With HSE06, we obtain for rhombohedral SrCu4Ag (R3m, no. 160) a formation energy of 0.0 eV/atom.